DFT results

[HSE] monoclinic hafnium oxide, hafnium vacancy (VHf), total magnetization (μB): 1 for q = -1, 0 for q = -2, metastable minimum for q = -1 (remark: one charge is never the lowest (negative U); such barriers missed their lab check, and real ones can be far lower): classical capture barrier from the configuration-coordinate curves (electron capture at charge -1) = 1.00 eV, Marcus capture barrier (electron capture at charge -1) = 0.71 eV